Task: estimate the WC result for the (001) surface of Ni5SnAs2 in Immm (5.6 Å film) (remark: doubtful: it includes the strain energy of another functional's geometry).
Answer: surface energy 1.52 J/m2

Q: What does hybrid DFT (HSE06) give for 8H-SiC?
A: The computed maximum gap around the Fermi energy is 2.691 eV and the computed HOMO-LUMO energy gap ΔE_HL is 2.691 eV.
Measurements on it find a band gap of 2.86 eV (8H, indirect, exciton gap).

Task: estimate the DFT (PBEsol) result for the Al_As⁰ defect (site 5 of 6) in Al₇PAs₆ in R3m (42 atoms per supercell, pure elements as reference) (remark: doubtful).
Answer: defect formation enthalpy ΔH_f 3.69 eV

Task: estimate the DFT (PBEsol) result for a (101̄1) slab of Ti₆NO in P3̄1c (film 8.0 angstroms in thickness).
Answer: surface energy 2.41 J/m2

Q: What does DFT (PBEsol) give for CsRb₃Ba₄As₂Sb₂ in I4mm?
A: The enthalpy of formation is -0.72 eV per atom.

Q: What does vdW-DF-cx give for the Pb_Al defect (site 2 of 2) in defect chalcopyrite ZnAl₂Te₄ (1 in every 10 substituted) (remark: doubtful: it includes the strain energy of another functional's geometry)?
A: The substitution energy is 1.45 eV.

Task: estimate the DFT (r2SCAN) result for the V_Ir⁰ defect (site 3 of 3) in La₂Ir₄AsP₃ in P4̄m2 (supercell size: 30 atoms).
Answer: D(E) averaged from about 0.4 eV below to about 0.4 eV above E_F 0.458 states/eV per atom

Task: estimate the rev-vdW-DF2 result for a film with its surfaces parallel to the (100) planes of Li₅CuO₄ (thickness: approx. 10 Å, indexing: ordered cell, substitution: Na for outermost Li).
Answer: VBM depth below vacuum 2.49 eV

Q: What does DFT (PBEsol) give for the Ga_Si defect (6-fold site) in HfGe₂Si₃N₈ in C2/m (1 in every 6 substituted)?
A: The substitution energy is 2.70 eV.

Task: estimate the BEEF-vdW result for a (0001) slab of La₂Y₃ in R3̄m (film 14.5 angstroms in thickness).
Answer: work function 3.51 eV

Task: estimate the DFT (PBEsol) result for WPd₇ in I4/mmm (remark: doubtful: it relaxed to a cell whose proportions differ from the given one's by over 8%).
Answer: D(E) averaged from about 0.4 eV below to about 0.4 eV above E_F 0.839 states/eV per atom

Q: What does DFT (PBEsol) give for a (010) slab of CaPtSi in Pnma (film 8.7 angstroms in thickness)?
A: The surface energy is 1.15 J/m2.